First-principles data

Formula; System; Theory; Remark; Result
hydroxylated (111) surface of MgO bearing 13.1 bridging OH groups per nm², following replacement of 13.1 of these groups per nm² with fluorine; lateral cell area of 0.92 nm²; HSE06//r²SCAN+rVV10; -; vacuum-referenced VBM of the slab's upper half -8.94 eV
initially bare Si0.5Ge0.5(100), with buckled dimers (p(2×2)), after adsorbing 6.5 Cl per nm²; 1.23 nm² cell; HSE06//r²SCAN+rVV10; "one random arrangement of the alloy; r2SCAN+rVV10 missed its lab check on level shifts"; "vacuum-referenced VBM of the slab's upper half -6.58 eV; CBM of the slab's upper half vs. vacuum -4.89 eV"
GaAs(110) (initially clean) + 0.7 HCl(ads) per nm²; lateral cell area of 1.35 nm²; HSE06//r²SCAN+rVV10; r2SCAN+rVV10 missed its lab check on level shifts; "vacuum-referenced VBM of the slab's upper half -5.58 eV; CBM of the slab's upper half vs. vacuum -4.10 eV"
H-terminated Ge(110) (one H per top Ge atom) with 8.8 H per nm² replaced by Cl; lateral cell area of 1.36 nm²; r²SCAN+rVV10; this method missed its lab check on level shifts; "vacuum-referenced VBM of the slab's upper half -6.25 eV; CBM of the slab's upper half vs. vacuum -5.22 eV"
Cu₂O(111), starting from the clean surface, with 2.4 O per nm² each exchanged for 2 Cl; lateral cell area of 1.24 nm²; HSE06//r²SCAN+rVV10; "a rebuilt layer, which a real surface needn't reach; its electronic state is in doubt"; "vacuum-referenced VBM of the slab's upper half -6.26 eV; CBM of the slab's upper half vs. vacuum -5.81 eV"
initially adsorbate-free monoclinic WO₃(001) after uptake of 0.9 HBr per nm²; lateral cell area of 1.08 nm²; r²SCAN+rVV10; -; "vacuum-referenced VBM of the slab's upper half -7.58 eV; CBM of the slab's upper half vs. vacuum -6.78 eV"
diamond(100)-(2×1), with one H on each dimer atom, after replacing 15.8 H per nm² by F; lateral cell area of 1.01 nm²; HSE06//r²SCAN+rVV10; r2SCAN+rVV10 missed its lab check on level shifts; vacuum-referenced VBM of the slab's upper half -9.03 eV
initially bare GaN(10-10), after adsorbing 2.0 Cl per nm²; 0.99 nm² cell; HSE06//r²SCAN+rVV10; -; "vacuum-referenced VBM of the slab's upper half -7.36 eV; CBM of the slab's upper half vs. vacuum -5.32 eV"
initially bare amorphous Al2O3, after adsorbing 14.4 HCl per nm²; 1.11 nm² cell; r²SCAN+rVV10; "a rebuilt layer, which a real surface needn't reach; one patch of a glass that a learned potential made"; "vacuum-referenced VBM of the slab's upper half -8.16 eV; CBM of the slab's upper half vs. vacuum -3.34 eV"
initially clean m-ZrO₂(001) after O → 2 Cl exchange at 0.9 O/nm² (rearranged structure); lateral cell area of 1.07 nm²; r²SCAN+rVV10; -; "vacuum-referenced VBM of the slab's upper half -8.27 eV; CBM of the slab's upper half vs. vacuum -3.79 eV"
Si(111)-(2×2) with adatoms and rest atoms, originally bare, with an adsorbed HF density of 5.9 nm⁻²; lateral cell area of 1.53 nm²; HSE06//r²SCAN+rVV10; "a rebuilt layer, which a real surface needn't reach; r2SCAN+rVV10 missed its lab check on level shifts"; "vacuum-referenced VBM of the slab's upper half -6.06 eV; CBM of the slab's upper half vs. vacuum -4.35 eV"
bare hexagonal La2O3(0001); 1.20 nm² cell; r²SCAN+rVV10; -; "vacuum-referenced VBM of the slab's upper half -5.77 eV; CBM of the slab's upper half vs. vacuum -1.35 eV"